First-principles data

the reaction ZrI2* → ZrI* + I* on Si-terminated ZrSi2(021) (axes c < a < b) was studied in rev-vdW-DF2, where its Zr-I distance in the transition state (breaking bond) equals 3.19 Å, its magnitude of the transition state's imaginary frequency (rigid slab) equals 31 cm-1, its net Bader charge on the adsorbate in the transition state equals 0.39 e and its zero-point correction to the forward barrier equals -0.01 eV.